Computed values

formula & system & theory & remark & SAM formation energy per molecule vs the unfunctionalized surface and gas-phase precursor (negative if exothermic) [eV] & WF of the uncoated surface [eV] \\
\hline
adsorbate-free Cu(111) surface & ordered monolayer of the carboxylic acid C13H23F3O2 (R-COOH → RCOO* + ½ H2, R = 12,12,12-trifluorododecyl), 3.04 molecules per nm², 1 per cell & r2SCAN+rVV10 on rev-vdW-DF2 geometries & not checked against measurements & -1.75 & 4.94 \\